r²SCAN+rVV10 run on bare Mo(110), reaction OctPO3H2 → C8H18O3P* + H* (by C-H scission; OctPO3H2 = octylphosphonic acid), 1.54 nm² cell finished: partial charge of the reacting Mo atom at the transition state from Bader analysis = 0.26 e, partial charge of the reacting C atom at the transition state from Bader analysis = -0.24 e, partial charge of the reacting H atom at the transition state from Bader analysis = -0.21 e